Computed values

1. 4H-SiC, Be–S defect pair (Be_Si–S_C), 4H phase, S = 1/2 center at the Si h site and C k site, net charge +1 e, local symmetry close to C1: PBEsol on HSE06 geometries total spin population on the Be atoms 0.04 electrons, total spin population on the C atoms 0.86 electrons, total spin population on the S atoms 0.02 electrons, total spin population on the Si atoms 0.08 electrons